Computed values

Within PBEsol, HfFe₅ (space group F-43m) ((001) in-plane biaxial strain of +1%) is found to have a volumetric mass density of 10.05 g/cm³, a mean nearest-neighbour distance of 2.485 Å, a minimum first-shell coordination distance d_min of Hf of 2.763 Å, a maximum first-shell Hf–neighbour separation r_max of 2.907 Å and an out-of-plane strain ε_⊥ for the (001) orientation of -0.917 %.
Within HSE06, B3 beryllium telluride (shear strain of +6.75% between the [110] and [001] directions) is found to have a theoretical band gap E_g of 2.25 eV. When unstrained BeTe (F-43m) is measured, the band gap is 2.8 eV.
C₂H₈MgN₂O₄S₂ (space group P2₁/c) was studied in HSE06+D3, where its theoretical band gap E_g equals 5.50 eV.
Within r2SCAN, an atomically thin sheet of chromium(III) oxychloride (CrOCl) (uniaxially strained in-plane by +0.5%, normal to a shortest lattice vector) is found to have a unit-cell parameter a of 3.188 Å, a lattice parameter b of 3.888 Å, a mean nearest-neighbour distance of 2.102 Å, a geometric thickness (center to center of the outermost atoms) of 5.069 Å, a minimum first-shell coordination distance d_min of Cl of 2.325 Å and a maximum first-shell Cl–neighbour separation r_max of 2.325 Å.
Within r2SCAN, In₃B₂As₄Sb (space group Cm) is found to have a unit-cell parameter a of 21.11 Å, a lattice parameter b of 3.970 Å, a unit-cell edge length c of 5.650 Å, a volumetric mass density of 5.723 g/cm³, a mean nearest-neighbour distance of 2.314 Å and a conventional unit cell angle β of 105.2 deg.
Within LDA, Cs₂RuI₆ (space group Fm-3m) (same cell size and shape as Rb₂RuI₆) (remark: doubtful: the smearing may have much effect on the result) is found to have a net spin moment of 0.22 μB/atom.
L12 PdCu3 (space group Pm-3m) was studied in LDA (VWN), where its density of states within about 0.2 eV of the Fermi energy equals 0.393 states/eV per atom and its average electron speed at the Fermi level equals 6.784 10⁵ m/s.
Within r2SCAN+D3(BJ), HgI (space group I4/mmm) (at 2 GPa) (remark: doubtful) is found to have an electron effective mass of 0.18 mₑ.